{"compound": "Sn4SSeTe2", "space_group": "Pmm2", "system": "on the lattice of Pb4SSeTe2", "method": "PBE", "average nearest-neighbor distance ⟨dNN⟩ [Å]": 2.971, "⟨d⟩ from the Sn site to its 6 NNs [Å]": 3.185}
{"compound": "Al6P5As", "space_group": "P3m1", "system": "+2% biaxial strain in the (0001) plane, other dimensions held", "method": "PBEsol", "average nearest-neighbor distance ⟨dNN⟩ [Å]": 2.394, "d_min(Al–first shell) [Å]": 2.385, "maximum distance from Al to its first-shell neighbors [Å]": 2.473}
{"compound": "BaSrHfZrO6", "space_group": "Pmmm", "system": "+1.5% shear strain between [001] and [010]", "method": "PBEsol", "remark": "doubtful: the cells may differ in a second way, such as a distortion that only some of them made, so their differences needn't come from the stated change", "average nearest-neighbor distance ⟨dNN⟩ [Å]": 2.211, "d_min(Hf–first shell) [Å]": 2.058, "maximum distance from Hf to its first-shell neighbors [Å]": 2.091}
{"compound": "Pd2GeBi", "space_group": "Cm", "system": "+1% uniaxial deformation along [100], cell otherwise fixed", "method": "PBE", "average nearest-neighbor distance ⟨dNN⟩ [Å]": 2.718, "d_min(Ge–first shell) [Å]": 2.634, "maximum distance from Ge to its first-shell neighbors [Å]": 2.958}
{"compound": "ordered SnSTe0.75Se0.25", "system": "sheet, isotropic in-plane strain of +4%", "method": "PBEsol", "average nearest-neighbor distance ⟨dNN⟩ [Å]": 2.728, "thickness excluding van der Waals radii [Å]": 3.178, "d_min(Se–first shell) [Å]": 2.722, "maximum distance from Se to its first-shell neighbors [Å]": 2.722}
{"compound": "ordered Hf0.25Zr0.25Ti0.5O2", "space_group": "C2/m", "system": "-2.25% uniaxial deformation along [001], cell otherwise fixed", "method": "PBE", "average nearest-neighbor distance ⟨dNN⟩ [Å]": 1.985, "d_min(Hf–first shell) [Å]": 2.059, "maximum distance from Hf to its first-shell neighbors [Å]": 2.086}
{"compound": "SnZrO3", "space_group": "Pm-3m", "system": "cell parameters taken from PbZrO3", "method": "PBEsol", "average nearest-neighbor distance ⟨dNN⟩ [Å]": 2.242, "⟨d⟩ from the Sn site to its 12 NNs [Å]": 2.928}
{"compound": "ScTaO4", "space_group": "Cmmm", "system": "cell parameters taken from VTaO4", "method": "PBE", "average nearest-neighbor distance ⟨dNN⟩ [Å]": 1.975, "⟨d⟩ from the Sc site to its 6 NNs [Å]": 2.056}